DFT results

| compound | space group | system | theory | result |
|---|---|---|---|---|
| monoclinic Mn₂Sb₂S₅ | C2/m | - | HSE06 | computed Eg 0.87 eV |
| triclinic Cs₃(P₂O₂F₁₀)(PF₆) | P-1 | (001) surface plane | r2SCAN | surface energy 0.08 J/m² |
| InPSe2S2 | P1 | start: r²SCAN | GW (G₀W₀@r2SCAN) | computed Eg 3.31 eV |
| PbThMo10Re2Se6S10 | P-1 | - | r2SCAN | bulk modulus B 86 GPa |
| Ho2Pt | Pnma | - | r2SCAN | ρ 11.98 g/cm³; ΔE vs. competing phases -27 meV atom⁻¹; DOS(EF) 0.86 per eV per atom |
| InGaTe2 | I-42d | - | r2SCAN+rVV10 | ΔHf -0.26 eV per atom |
| Hf2CdN | P63/mmc | - | r2SCAN | modulus of elasticity in shear 86 GPa; E-modulus 215 GPa |
| monoclinic Cu₂Ti₂O₅ | C2/m | - | r2SCAN+U | V/N 11.8 Å^3/atom |
| HgTaO3 | P-4n2 | - | r2SCAN | V/N 15.1 Å^3/atom |
| orthorhombic NbGaSi | Cmcm | gap: HSE06 | r2SCAN+D4, with independent particles | thickness for OD 3 at 193 nm 32 nm; index of refraction of the film at 193 nm 1.98; 193 nm k value of the film 3.24 |
| rhombohedral TlInSe₂ (thallium indium diselenide) | R-3m | - | perturbation theory (r2SCAN) | ε∞ (AMSET input) 11.0 |
| AlCrP2O2N4 | P-1 | (100) surface | r2SCAN | surface energy 0.90 J/m² |